compound & space group & system & theory & remark & result \\
\hline
Ti6CuP2 & P-62m & - & HSE06 hybrid DFT & - & elastic modulus C33 233.7 GPa; elastic modulus C44 111.1 GPa; Poisson's ratio (Voigt–Reuss–Hill average) 0.245; isotropic aggregate VP 7.565 km s⁻¹; polycrystalline transverse sound velocity 4.397 km s⁻¹; Debye temperature from elastic constants 591.9 K \\
BaIrGe & P4/nmm, no. 129 & - & PET-MAD-S 1.6 (machine-learned potential) & - & lowest zone-centre optic mode frequency (negative when imaginary) 62.82 cm⁻¹ \\
Ca₂LiAuIn₄ & Amm2, no. 38 & - & r2SCAN+SOC & - & DOS near EF (about ±0.2 eV) 0.322 states/eV per atom \\
Pt₃HgIn₂ & P4/mmm, no. 123 & - & DFT-LDA & - & ΔHf -0.34 eV per atom \\
Pt3SnSb2 & Cmcm & - & MACE-MPA-0 (machine-learned potential) & - & B0 119 GPa \\
BaAg₂Ge₃ & P6/mmm, no. 191 & using the BaAg₂Sn₃ cell parameters & optB86b-vdW & - & calculated band gap 0.00 eV \\
RuTi₃Al₄ & P4/mmm, no. 123 & - & r2SCAN meta-GGA & - & elastic modulus C33 157.9 GPa; elastic modulus C44 121.5 GPa; Poisson's ratio (Voigt–Reuss–Hill average) 0.304; isotropic aggregate VP 6.847 km s⁻¹; polycrystalline transverse sound velocity 3.632 km s⁻¹; Debye temperature from elastic constants 486.1 K \\
Ga4TeSe2S & P3m1 & - & r2SCAN+D3(BJ) & - & ΔHf -0.61 eV per atom \\
Mg2Cu & P-3m1 & - & r2SCAN meta-GGA & - & DOS near EF (about ±0.2 eV) 0.336 states/eV per atom \\
Ti4C2AsSe & P-6m2 & - & PET-MAD-S 1.6 (machine-learned potential) & without LO-TO splitting & ω_max(Γ) 557 cm⁻¹ \\
La₂AgAuO₄ & P-1, no. 2 & - & r2SCAN-L & doubtful & hole effective mass mh* harmonically averaged over directions 0.899 mₑ \\
Ti₃VO₈ & Pm, no. 6 & - & DFT (PBEsol) & doubtful: the gap is so narrow that the bands may be crossed or inverted & calculated band gap 0.13 eV \\